AgGaY (space group C2/m) / DFT-PBEsol / average of the 10 shortest interatomic distances from the Ga site: 2.956 Å
Ga₃MgSr₂ (space group Cm) / DFT-r2SCAN / average of the 10 shortest interatomic distances from the Ga site: 3.173 Å